| Compound | Theory | Result |
|---|---|---|
| R-3c AlF₃(11-20)/Pm-3m ScF₃(110) interface, coincidence cell 2 | r2SCAN+rVV10 with HSE06 band edges | ΔE_v (AlF₃ relative to ScF₃) -0.585 eV; ΔE_c (AlF₃ relative to ScF₃) 1.37 eV |
| Fm-3m CaF₂(110)/Pm-3m K₃OI(110) interface | r2SCAN+rVV10 with HSE06 band edges | ΔE_v (CaF₂ relative to K₃OI) -6.37 eV; ΔE_c (CaF₂ relative to K₃OI) 0.772 eV |
| Pnma LaCrO₃(100)/Pnma LaGaO₃(100) interface | r2SCAN+rVV10 with HSE06 band edges | ΔE_v (LaCrO₃ relative to LaGaO₃) 0.946 eV; ΔE_c (LaCrO₃ relative to LaGaO₃) -0.152 eV |
| Cmce BaB2Se6(001) on I41/a SrAu2O4(110) | r2SCAN+rVV10 with HSE06 band edges | ΔE_v (BaB₂Se₆ relative to SrAu₂O₄) 0.353 eV; ΔE_c (BaB₂Se₆ relative to SrAu₂O₄) -0.185 eV |
| P4₂/mnm MgF₂(101)/Fm-3m NaF(100) interface, coincidence cell 2 | r2SCAN+rVV10 with HSE06 band edges | ΔE_v (MgF₂ relative to NaF) -0.547 eV; ΔE_c (MgF₂ relative to NaF) 0.248 eV |
| P6₃/mmc GaS(0001)/P-3m1 La₂O₂S(0001) interface | r2SCAN+rVV10 with HSE06 band edges | ΔE_v (GaS relative to La₂O₂S) -0.463 eV; ΔE_c (GaS relative to La₂O₂S) -2.27 eV |
| Pnma MoO3(100) on Fd-3m Si(110) | r2SCAN+rVV10 with HSE06 band edges | ΔE_v (MoO₃ relative to Si) -2.47 eV; ΔE_c (MoO₃ relative to Si) -0.380 eV |
| P4₂/mnm SnO₂(100)/F-43m AlAs(110) interface | r2SCAN+rVV10 with HSE06 band edges | ΔE_v (SnO₂ relative to AlAs) -2.93 eV; ΔE_c (SnO₂ relative to AlAs) -2.06 eV |